1. C8H4Cl2O2 (C2/c): DD-r²SCANH+SOC calculated electronic band gap 6.1 eV
2. COS (R3m), (10-10) plane strained biaxially by -1%: rVV10 calculated electronic band gap 4.4 eV
3. V3Pd2Pt (P4/mmm), +1.6% strain applied along the [110] axis: HSE06 calculated electronic band gap 0.0 eV
4. FeRuAu2O8 (I-4): HSE06 calculated electronic band gap 0.0 eV
5. cotunnite (PbCl2) (Pnma): DD-RSH-CAM calculated electronic band gap 5.5 eV; vs experimental value: band gap 4.88 eV (orthorhombic, 298 K)
6. Mg4Ce2PtCu (Amm2), under +3.38% shear between [100] and [010]: PBEsol calculated electronic band gap 0.0 eV
7. BaSnO3 (R-3), at a pressure of 10 GPa: vdW-DF2 calculated electronic band gap 2.6 eV; vs experimental value: BaSnO3 (perovskite, Pm-3m) at ambient pressure: band gap 3.1 eV
8. MnNiCu5 (Cm): HSE06 (remark: not the ground state) calculated electronic band gap 0.0 eV
9. CO2 (Pbcn), at a pressure of 4 GPa: HSE06+D3 calculated electronic band gap 8.6 eV
10. NaCaScF6 (P3), on the lattice of NaCaYF6: DD-r²SCANH calculated electronic band gap 11.7 eV
11. Ca5Bi2O2 (P4/mmm): MS-B86bl calculated electronic band gap 0.9 eV
12. cubic SrTiO3: PBEsol calculated electronic band gap 1.9 eV; vs experimental value: band gap 3.2 eV (298 K)